Simulation summary

When Sb2As2S5I2 in C2 is calculated with an optimally tuned hybrid (PBE-based), the tuned share of exact exchange at short range is 35.0 % and the spread of the Wannier function that it's tuned on is 2.82 Å².

We ran DFT (r2SCAN) on NaZr2NbN4 in Cmmm and found that its volume is 11.7 Å³ per atom.

When NaLi<sub>5</sub>Sn<sub>2</sub> in R3m, No. 160 is calculated with r2SCAN, for the best-conducting or the mean polarisation, the energy of the lowest plasmon for the best-conducting or the mean polarisation is 2.00 eV.

We ran hybrid DFT (HSE06) on BaAu<sub>2</sub>GeSe<sub>4</sub> in P-42<sub>1</sub>c, No. 114 and found that its calculated least direct gap is 2.42 eV.